Within DFT (PBEsol), La4Br5Cl (C2/m) is found to have a min. optical phonon freq. at Γ (imag. as negative) of 44.10 cm-1. Within TM, PdZn8 (I4/mmm) is found to have a N(E) within ~0.4 eV of EF of 0.259 states/eV per atom. rhombohedral indium bismuth telluride (InBiTe2) (R3m) was studied in DFT (PBEsol), where its min. optical phonon freq. at Γ (imag. as negative) equals 48.19 cm-1. tetragonal Ag2CuSbTe4 (I-42m) was studied in optPBE-vdW, where its N(E) within ~0.2 eV of EF equals 0.440 states/eV per atom. Within PET-OMat-S (machine-learned potential), rhombohedral magnesium carbodiimide (MgCN2) (R-3m) is found to have a formation enthalpy of -0.7 eV per atom. Experimentally, it has a formation enthalpy of -60.3 kcal/mol (298 K). Within DFT (r2SCAN), Rb replacing Ba (Rb_{Ba}) in tetragonal barium copper nitride (Ba2CuN2) (I4/mmm) (1 in 10) is found to have a lattice parameter along the a axis of 4.053 Å, a lattice parameter c of 13.05 Å, a mean distance between the dopant and its 5 nearest neighbours of 3.039 Å and a ΔV/V (per-atom volumes) of 0.423 %. Within hybrid DFT (HSE06), Cd substituting for Al (next to 1 Al and 4 Au) in Ba2Au2Al6Si3 (I4mm) (1 in 12) is found to have a ΔE_sub of 0.6 eV. monoclinic magnesium gallium arsenide (MgGaAs) (C2) was studied in DFT (r2SCAN), where its V/N equals 22 Å³/atom. Within optB88-vdW, FePd6Zn5 (C2/m) (remark: doubtful: it includes the strain energy of another functional's geometry) is found to have a formation enthalpy of -0.5 eV per atom. Within DFT (r2SCAN), vanadium replacing Mo in a sheet of copper molybdenum selenide (Cu2MoSe4) (1 in 4) is found to have an electron work function of 5.6 eV. Ga substituting for Al in C11b Cr2Al (I4/mmm) (1 in 9) was studied in hybrid DFT (HSE06) (remark: doubtful: the average over energy may be far from the value at the Fermi level itself, and can even change the other way), where its N(E) within ~0.4 eV of EF equals 0.466 states/eV per atom. Within MACE-MPA-0 (machine-learned potential), LiMgN (F-43m) is found to have a formation enthalpy of -0.7 eV per atom. The (100) face of tetragonal Ca-Rh-Pt-Ga compound CaRhPtGa2 (P4/nmm) (4.2 Å film) was studied in DFT (r2SCAN), where its electron work function equals 3.9 eV. A neutral As vacancy in BaCuAs (P63/mmc) (24-atom cell, from the pure elements) was studied in hybrid DFT (HSE06) (remark: doubtful: it includes the strain energy of another functional's geometry), where its energy of formation equals 3.9 eV. orthorhombic vanadium(II) selenide (VSe) (Cmcm) was studied in DFT (r2SCAN), where its maximum local spin moment equals 2.481 μB. The (010) face of orthorhombic chromium molybdenum arsenide (CrMoAs2) (Pmc21) (12.5 Å film) was studied in hybrid DFT (HSE06), where its electron work function equals 3.2 eV. The (11-20) face of rhombohedral Co-Ni-Cu compound CoNi2Cu5 (R3m) (3.7 Å film) was studied in DFT (r2SCAN), where its average nearest-neighbor distance equals 2.380 Å, its slab thickness d between the centres of the outermost atoms equals 2.428 Å and its shortest interatomic distance equals 2.167 Å. A neutral Mg vacancy (12-fold site) in Mg2Rh (Cmcm) (36-atom cell, Mg-rich) was studied in MS-PBEl (remark: doubtful: it includes the strain energy of another functional's geometry), where its energy of formation equals 0.7 eV. orthorhombic barium calcium cadmium antimonide (BaCaCdSb2) (Cmc21) was studied in HSE12s, where its calculated Eg^dir equals 1.013 eV. A neutral O interstitial in Ta2W2VC5 (I4/mmm) (50-atom cell, from the pure elements) was studied in BEEF-vdW (remark: doubtful: it includes the strain energy of another functional's geometry), where its energy of formation equals 3.1 eV. A (110) surface slab of Au-Bi compound AuBi (about 10 Å thick) was studied in optB88-vdW, where its electron work function equals 4.8 eV. Within optB88-vdW, a neutral vacancy on the Cu sublattice (V_{Cu}) (site 5 of 5) in orthorhombic La-Cu-In compound LaCu10In (Pmmm) (24-atom cell, from the pure elements) (remark: doubtful: it includes the strain energy of another functional's geometry) is found to have an energy of formation of 0.7 eV. Cs substituting for Ba in Ba2EuSbO6 (Fm-3m) (1 in 8) was studied in DFT (PBEsol), where its lattice parameter along the a axis equals 8.472 Å, its mean distance between the dopant and its 12 nearest neighbours equals 3.106 Å and its ΔV/V (per-atom volumes) equals -0.189 %. Cr replacing Al (Cr_{Al}) in trigonal cobalt aluminum silicide (Co2AlSi2) (P-3m1) (1 in 6) was studied in MACE-MPA-0 (machine-learned potential), where its ΔE_sub equals 1.6 eV. Neutral antisite Sb on the Al sublattice (Sb_{Al}) (next to 1 As and 3 Sb) in monoclinic GaAl2AsSb2 (Cm) (36-atom cell, from the pure elements) was studied in DFT (r2SCAN), where its energy of formation equals 2.4 eV. Cd replacing Zn (Cd_{Zn}) in hexagonal manganese zinc nitride (Mn4ZnN3) (P63/mmc) (25% Cd) was studied in PBEsol+DMFT, where its long-time d-shell moment in the paramagnet (maximum over sites) equals 4.353 μB and its maximum short-time (τ = 0) d-shell moment equals 4.437 μB. Within r2SCAN+D3(BJ), a neutral vacancy on the In sublattice (V_{In}) (site 1 of 3) in trigonal In3Al3P4As2 (P3m1) (36-atom cell, from the pure elements) (remark: doubtful: it includes the strain energy of another functional's geometry) is found to have an energy of formation of 4.8 eV. Within DFT (r2SCAN), the (010) surface of Cu2HgGeS3Te (Cm) (7.9 Å film) is found to have an E_vac − E_CBM of 4.2 eV. Within DFT (r2SCAN), a neutral vacancy on the Zn sublattice (V_{Zn}) in cubic Hf-Ti-Zn compound HfTiZn2 (Fm-3m) (32-atom cell, from the pure elements) is found to have an energy of formation of 2.0 eV. Zr replacing Ta (Zr_{Ta}) (site 1 of 3) in monoclinic hafnium tantalum niobium carbide (Hf3Ta4NbC8) (P2/m) (1 in 8) was studied in r2SCAN+SOC, where its N(E) within ~0.4 eV of EF equals 0.254 states/eV per atom. Within PET-MAD-S 1.6 (machine-learned potential), Sr3Ca3SnSi2 (P-62c) is found to have a transverse elastic wave velocity in the polycrystal of 2.678 km s⁻¹ and a θD from elastic constants of 278.8 K. Within HSEsol+SOC, the (101) face of tetragonal LaZnPO (P4/nmm) (7.3 Å film) is found to have a calculated band gap Eg of 1.9 eV. When bulk LaZnPO (P4/nmm) is measured, the band gap is 1.5 eV (approximate).